Calculated properties

Crystal & Symmetry & System & expt. & Functional & Remark & Result \\
\hline
monoclinic TeSe$_{5}$ & C2 & under biaxial strain of +2.4% in the (001) plane & - & PBE+D3(BJ) & - & mean electron effective mass 0.11 m_e \\
TiMn2 & P63/mmc & - & - & DFT-r2SCAN & - & density of states within about 0.4 eV of the Fermi level 1.232 states/eV per atom \\
rhombohedral CdPbSeTe & R3m & external pressure of 4.5 GPa & - & DFT-r2SCAN & - & change in volume -6.881 % \\
monoclinic TaHfSi$_{2}$O$_{8}$ & C2/m & under biaxial strain of -0.75% in the (100) plane & - & DFT-r2SCAN & doubtful & density of states within about 0.4 eV of the Fermi level 0.082 states/eV per atom \\
cristobalite-type BAsO4 & I-4 & - & a = 4.467, c = 6.79 Å (tetragonal), density 3.64 g/cm³ (tetragonal, 298 K) & DFT-PBEsol & - & lattice constant a 4.522 Å; lattice constant c 6.814 Å; density 3.569 g/cm³; mean distance to the nearest neighbour 1.515 Å; shortest distance from B to its first shell of neighbours 1.473 Å; longest distance from B to its first shell of neighbours 1.473 Å \\
tetragonal ordered W$_{0.75}$Mo$_{0.25}$O$_{3}$ & P4 & under biaxial strain of -1% in the (001) plane & - & PET-OMAD-S (machine-learned potential) & - & energy relative to the unstrained cell 1.260 meV/atom; mean in-plane stress, positive in tension -1.550 GPa \\
tetragonal TiSiC$_{2}$ & P$\bar{4}$m2 & - & - & rVV10 & - & hole mass (harmonic mean over directions) 1.226 m_e \\
monoclinic SnCO$_{4}$ & P2 & - & - & SevenNet-0 (machine-learned potential) & - & volume 11 Å³/atom \\
rhombohedral PbSiAs$_{2}$ & R3m & - & - & rev-vdW-DF2 & without LO-TO splitting & highest zone-center phonon frequency 418 cm-1 \\
WTaS$_{2}$Se$_{2}$ & - & atomically thin sheet & - & DFT-PBEsol & - & mean distance to the nearest neighbour 2.463 Å; height between the outermost atoms 3.358 Å; lattice constant a 3.291 Å; lattice constant b 5.705 Å; mean distance from the Ta site to its 6 nearest neighbours 2.521 Å \\
ZnP4 & P41212 & -2.4% uniaxial strain along [100] & - & PBE0@PBE & - & computed smallest direct gap 1.997 eV \\
monoclinic ordered CdS$_{0.25}$Se$_{0.25}$Te$_{0.5}$ & Pm & - & - & DFT-PBEsol & - & volume 31 Å³/atom \\